First-principles data

Formula	Symmetry	Case	Theory	Remark	Result
Ga4Re3MnSi4	#107	uniaxially strained by +3% along [110]	revPBE0	-	calculated electronic band gap 1.51 eV
Ga4Pt2AlSr	#38	-	DFT (r2SCAN)	-	atomic volume 18.5 A^3/atom
BiIn2SbS4	#10	-	DFT (r2SCAN)	without LO-TO splitting	ω_max(Γ) 225 cm-1
Nb2TaC3	Immm	-	r²SCAN+SOC	-	ΔEf -0.71 eV/atom
Sc4GeO8	#12	-	DFT (LDA)	doubtful: it includes the strain energy of another functional's geometry	ΔEf -3.55 eV/atom
GaInPt5	#123	-	hybrid DFT (HSE06)	-	calculated electronic band gap 0.00 eV
Zn2RhSc	#139	keeping the ScRhCu2 lattice	hybrid DFT (HSE06)	-	calculated electronic band gap 0.00 eV
ScB2C2	I4/mcm	-	hybrid DFT (HSE06)	-	density of states within about 0.2 eV of the Fermi energy 0.168 states/eV per atom
SnHgF6	#148	-	DFT-PBEsol	-	lowest zone-center optical phonon frequency (negative if imaginary) 88.37 cm-1; average high-frequency dielectric constant 2.635; long-wavelength index of refraction (isotropic average) 1.623
BaCaLa2Rh	P4/mmm	-	DFT-PBEsol	-	atomic volume 36.6 A^3/atom
AgYBaSe3	#63	-	DFT (r2SCAN)	-	ΔEf -1.81 eV/atom
Al2SrTe4	#125	(110) biaxial strain, ε∥ = -3%, ε⊥ = 0	hybrid DFT (HSE06)	-	calculated direct band gap 1.924 eV
TiHfSi2O8	#21	uniaxially strained by -2.25% along [010]	DFT (r2SCAN)	-	E_strain 3.809 meV per atom; longitudinal stress in uniaxial tension (+) or compression (−) -5.068 GPa
AlGa2Hf	#139	-	hybrid DFT (HSE06)	-	ΘD (elastic) 405.6 K
ZrVS3Se	P3m1	-	r²SCAN+rVV10	-	density of states within about 0.2 eV of the Fermi energy 0.255 states/eV per atom; DOS spin polarization near EF 85.82 %; maximum atom-resolved spin moment 1.310 Bohr magnetons
MgCaBa	#107	+1% (110) biaxial strain	DFT (r2SCAN)	-	lattice strain Δd/d0 of the (110) planes -0.390 %
V2Ta3TiN6	#155	keeping the TiTa3Nb2N6 lattice	PBEsol+DMFT	-	largest long-lived d-shell local moment in the paramagnetic state 0.331 Bohr magnetons; largest instantaneous d-shell moment m_inst 1.775 Bohr magnetons; m*/m_band 1.272
TiCuAl2	I-4m2	-	DFT-PBEsol	-	atomic volume 14.5 A^3/atom
Al4AgMg	#12	+1.6% (001) biaxial strain	PET-OMat-S (machine-learned potential)	-	atomic volume 17.8 A^3/atom
PbZnCs2Cl6	#225	-	vdW-DF3-opt1	-	atomic volume 29.0 A^3/atom
SnSiO4	I-4	+1.5% biaxial strain in the (001) plane	hybrid DFT (HSE06)	-	length of lattice vector a 5.395 angstrom; cell parameter along the c axis 7.743 angstrom; mass density 3.106 g/cm³; avg. NN distance rNN 1.672 angstrom; smallest first-neighbour distance of oxygen 1.621 angstrom; largest O–ligand distance in the first coordination shell 1.621 angstrom
SnGe5Se5Te	P3m1	at 1 GPa	DFT-PBEsol	-	atomic volume 22.9 A^3/atom
YInSc5N7	#160	-	DFT (LDA)	-	calculated direct band gap 0.997 eV
Sn2HfSc3N2	#156	-	DFT-PBEsol	-	bulk modulus 127 GPa